First-principles data

tetragonal Mn-Fe-Pd-Ni compound MnFe2Pd4Ni5 (P4mm) (-2.4% equibiaxial strain in (110)) was studied in PBEsol, where its calculated band gap equals 0.00 eV.